Computed values

## Ba2(ClO2)4·7H2O (C2/c)
r²SCAN+rVV10 results
nearest neighbours (H–O): 0.97 Å
nearest neighbours (Cl–O): 1.57 Å
nearest neighbours (Ba–O): 2.75 Å

## B1 Ca1 Ir1 N1 (P4/nmm)
DFT-r2SCAN results
nearest neighbours (B–N): 1.39 Å
nearest neighbours (Ir–B): 2.26 Å
nearest neighbours (Ca–N): 2.38 Å

## Ba1 Cu1 Ga4 Pt2 (R-3m)
DFT-r2SCAN results
nearest neighbours (Cu–Ga): 2.57 Å
nearest neighbours (Pt–Ga): 2.58 Å
nearest neighbours (Ba–Ga): 3.35 Å

## Ag1 Bi1 Fr2 (Cmcm)
r²SCAN+rVV10 results
nearest neighbours (Ag–Bi): 2.76 Å
nearest neighbours (Fr–Ag): 3.90 Å

## Br6 Cs1 La1 Ni1 (P312)
r²SCAN+U+rVV10 results
nearest neighbours (Ni–Br): 2.59 Å
nearest neighbours (La–Br): 2.94 Å
nearest neighbours (Cs–Br): 3.56 Å

## K3AgNp2Se6 (C2/m)
r²SCAN+rVV10 results
nearest neighbours (Np–Se): 2.84 Å
nearest neighbours (Ag–Se): 2.94 Å
nearest neighbours (K–Se): 3.21 Å

## Rh3 Zn4 (R-3)
DFT-r2SCAN results
nearest neighbours (Rh–Zn): 2.54 Å
nearest neighbours (Zn–Zn): 2.58 Å

## Br6 Cs1 W1 (R3m)
r²SCAN+U+rVV10 results
nearest neighbours (W–Br): 2.50 Å
nearest neighbours (Cs–Br): 3.72 Å